Simulation summary

PBEsol gives SiGe5P8 (Pm) a mean P-site bond distance (CN = 3) of 2.340 Å.